Calculated properties

formula; measured; theory; Poisson's ratio (Hill average); Vickers hardness (empirical estimate) [GPa]; longitudinal speed of sound in a polycrystal [km/s]; transverse speed of sound in a polycrystal [km/s]; elastic Debye temperature [K]
Ge; Poisson's ratio 0.278 (cubic), microindentation hardness 7.8 GPa, longitudinal speed of sound 5400 m/s, or 5.4 km/s, transverse speed of sound 3.207 km/s (cubic, 0 K), Debye temperature 360 K (3-layer polytype, calorimetric, fitted where Cm = half of 3R); r²SCAN; 0.202; 8.331; 5.297; 3.237; 374.7